With r2SCAN on PBEsol geometries, we obtain for randomly placed interstitial O atoms in tetragonal tungsten disilicide in I4/mmm, no. 139 (12.2 per 100 lattice sites) a density of states at the Fermi level of 0.14 states/(eV atom). Calculations on a Ga atom (bonded to 4 O; 3.93 Å from the defect) at interstitial H (charge -1; as a hydroxyl; nearest metals Zn at 2.3 Å, Zn at 2.6 Å, Zn at 2.6 Å, In at 2.7 Å and Ga at 3.0 Å) in amorphous In-Ga-Zn oxide (In:Ga:Zn = 5:1:3) with LAK on r2SCAN geometries (remark: such values missed their lab check; a learned potential made the glass; it may ionize in a larger cell; metals trap two of the electrons, and in HSE06 such forms are almost never as stable as charge +1) yield a quadrupole coupling C_Q of ⁷¹Ga of 18.6 MHz.